NaTl4Cl5 (C2/m) | r2SCAN+rVV10 | electron effective mass along the b axis 0.34 m_0 | me* (14° from [10−1]) 0.43 m_0 | me* (6° from [101]) 0.50 m_0
Nd3NiAlS7 (P63) | r2SCAN meta-GGA | mn* parallel to the (001) plane 6.5 m_0 | electron effective mass along c 3.8 m_0
PdAsO4·H2O (C2/c) | r2SCAN meta-GGA | me* (3° from [101]) 1.8 m_0 | electron effective mass along the b axis 20 m_0 | me* (7° from [10−1]) 33 m_0
cupric bisulfate (Cu(HSO4)2) (P21/c) | r2SCAN meta-GGA | electron effective mass me* at 3° from a 11 m_0
ordered Cd0.5Zn0.5O (P21) | r2SCAN meta-GGA | me* (3° from [001]) 0.11 m_0 | electron effective mass along the b axis 0.12 m_0 | CB effective mass me* at 3° from the a* direction 0.15 m_0
Li2YCl5 (Cmcm) | r2SCAN+rVV10 | me* along a 0.78 m_0 | electron effective mass along the b axis 4.2 m_0
PbIn2PuO8 (Cmmm) | r2SCAN meta-GGA | me* along a 0.70 m_0 | electron effective mass along c 1.1 m_0 | electron effective mass along the b axis 1.2 m_0
CuMn2(PO4)3 (P-1) | r2SCAN+U | me* (12° from [10−1]) 6.2 m_0 | me* (11° from [101]) 24 m_0
Cs2RbCa2Cl7 (I4/mmm) | r2SCAN+rVV10 | mn* parallel to the (001) plane 0.43 m_0 | electron effective mass along c 0.53 m_0
germanium(II) sulfide (GeS) (P4/m) | r2SCAN+rVV10 | mn* parallel to the (001) plane 0.72 m_0 | electron effective mass along c 0.65 m_0
CsPt2S3 (R-3m) | r2SCAN+rVV10 | mn* parallel to the (001) plane 0.42 m_0 | electron effective mass along c 1.3 m_0
CsSrVI6 (C2) | r2SCAN+U+rVV10 | me* along a 3.8 m_0 | electron effective mass along the b axis 13 m_0
MnFeSbO6 (P42nm) | r2SCAN+U | mn* parallel to the (001) plane 2.6 m_0 | electron effective mass along c 12 m_0
Sr4Rh2ZrO9 (P321) | r2SCAN meta-GGA | mn* parallel to the (001) plane 35 m_0 | electron effective mass along c 3.2 m_0
Fr2ThO3 (C2/m) | r2SCAN meta-GGA | me* along a 0.30 m_0 | electron effective mass along the b axis 0.34 m_0 | me* (⊥ ab) 0.51 m_0
plutonium(IV) bromide (PuBr4) (C2/m) | r2SCAN+rVV10 | electron effective mass along the b axis 12 m_0 | electron effective mass me* at 18° from a 36 m_0 | electron effective mass at 18° from the normal to the ab plane 37 m_0